Computed values

crystal  space group  functional  remark  result
Ge2Ga2S5  P-3m1, trigonal  TASK  -  N(E) within ~0.2 eV of E_F 0.082 states/eV per atom
La2Rh4FeBi3  P-4m2, tetragonal  AM05  not the ground state  N(E) within ~0.2 eV of E_F 0.693 states/eV per atom; spin polarization near E_F -16.57 %; largest local spin magnetic moment μ_spin 2.856 μB
MgNi5  P-62m  GGA-PBEsol  -  N(E) within ~0.2 eV of E_F 1.400 states/eV per atom; spin polarization near E_F -64.90 %; largest local spin magnetic moment μ_spin 0.430 μB; spin-orbit-induced magnetic anisotropy energy (positive for an easy axis) 0.027 meV/atom; magnetocrystalline anisotropy constant K (K > 0 for an easy axis) 0.385 MJ/m³; element-resolved orbital moment for the most magnetic element 0.034 μB
AlB2-type WB2  -  TM  -  N(E) within ~0.2 eV of E_F 0.450 states/eV per atom; mean carrier speed at the Fermi energy 7.530 10⁵ m/s